DFT results

Within DFT-PBEsol, trigonal IrRhCoCu in P3m1, #156 (moments at tetrahedral angles) is found to have a net moment of 0.00 μB/atom.
monoclinic Ca3Mn2N4 in C2/m, #12 (magnetic ordering: ferromagnetic) was studied in vdW-DF-cx, where its net moment equals 0.11 μB/atom.
Within DFT-PBEsol, cubic PuSi3 in Pm-3m, #221 (remark: not the ground state) is found to have a net moment of 1.08 μB/atom.
Experimentally, Fe3Ge (Ni3Sn type (D019), P63/mmc) has a saturation moment per atom of 1.65 μB (extrapolated to 0 K). Within mBEEF, D019 Fe3Ge in P63/mmc, #194 (↑↓↑↓ spin order) is found to have a net moment of 0.00 μB/atom.
MnCo2Pb in Fm-3m (+1.5% uniaxial strain along [001]) was studied in DFT-r2SCAN, where its net moment equals 1.39 μB/atom.
cubic Na2MnI6 in Fm-3m, #225 was studied in DFT-PBEsol, where its net moment equals 0.35 μB/atom.
rhombohedral Ag2Cr3NbS8 in R-3m, #166 (parallel spin alignment) was studied in PBEsol+SOC, where its net moment equals 0.61 μB/atom.
Within DFT (LDA), hexagonal Sc2Co3In in P63/mmc, #194 is found to have a net moment of 0.41 μB/atom.